Computed values

Formula; Symmetry; Theory; Electrical resistivity at 300 K [μΩ cm]
Sc4S3; Cmmm, No. 65; GGA-PBEsol; 39
PrMo2Si2C; P4/mmm, No. 123; GGA-PBEsol; 42
NaZnGe; Imm2, No. 44; r²SCAN; 100
L12 Zr3In; -; r²SCAN; 34